Calculated properties

Y3GeN (space group Cmcm)
functional: DFT-r2SCAN
highest magnetic moment on any atom: 0.11 μ_B
μ_0M_s: 0.00 T
modulus of the electron spin polarization P(EF): 0.00 %

BaMn2Si2O7 (space group C2/c)
functional: r2SCAN+U
highest magnetic moment on any atom: 4.15 μ_B
μ_0M_s: 0.00 T
E(lowest non-FM order) − E(FM): -18 meV per magnetic atom

Y4Mg3Co2 (space group P2/m)
functional: r2SCAN+rVV10
highest magnetic moment on any atom: 1.28 μ_B
μ_0M_s: 0.00 T
modulus of the electron spin polarization P(EF): 0.00 %
E(lowest non-FM order) − E(FM): -4 meV per magnetic atom

La5Bi3 (space group P63/mcm)
functional: r2SCAN+rVV10
remark: the magnetic order is undecided
highest magnetic moment on any atom: 0.30 μ_B
μ_0M_s: 0.07 T
modulus of the electron spin polarization P(EF): 17 %
E(lowest non-FM order) − E(FM): 1 meV per magnetic atom

CrSn7O16 (space group Immm)
functional: r2SCANh
highest magnetic moment on any atom: 1.75 μ_B
μ_0M_s: 0.00 T
E(lowest non-FM order) − E(FM): -2 meV per magnetic atom

Sc3AgN (space group Pm-3m)
functional: DFT-r2SCAN
highest magnetic moment on any atom: 0.14 μ_B
μ_0M_s: 0.16 T
modulus of the electron spin polarization P(EF): 62 %
E(lowest non-FM order) − E(FM): 19 meV per magnetic atom

BiMoO4 (space group Pna21)
functional: DFT-r2SCAN
remark: the magnetic order is undecided
highest magnetic moment on any atom: 0.48 μ_B
μ_0M_s: 0.13 T
modulus of the electron spin polarization P(EF): 76 %
E(lowest non-FM order) − E(FM): 2 meV per magnetic atom

Ac3N2 (space group Fddd)
functional: r2SCAN+D4
highest magnetic moment on any atom: 0.06 μ_B
μ_0M_s: 0.07 T
modulus of the electron spin polarization P(EF): 11 %

Mn2Sn (space group C2/m)
functional: DFT-r2SCAN
highest magnetic moment on any atom: 3.90 μ_B
μ_0M_s: 0.00 T
modulus of the electron spin polarization P(EF): 0.00 %
experiment: Mn2Sn (P63/mmc): saturation magnetisation 0.59 T (at liquid air temperature)

SrLaFeO4 (space group I4mm)
functional: r2SCAN+U
highest magnetic moment on any atom: 3.86 μ_B
μ_0M_s: 0.00 T
E(lowest non-FM order) − E(FM): -228 meV per magnetic atom
experiment: SrLaFeO4 (K2NiF4 type, I4/mmm): ordered moment 4.96 μB (single crystal, for Fe)

VFeAs2 (space group Pmc21)
functional: DFT-r2SCAN
highest magnetic moment on any atom: 2.58 μ_B
μ_0M_s: 0.00 T
modulus of the electron spin polarization P(EF): 0.00 %
E(lowest non-FM order) − E(FM): -38 meV per magnetic atom

MnTi7O8(SO4)8 (space group P1)
functional: DFT-r2SCAN
remark: the magnetic order is undecided
highest magnetic moment on any atom: 2.26 μ_B
μ_0M_s: 0.05 T
E(lowest non-FM order) − E(FM): -1 meV per magnetic atom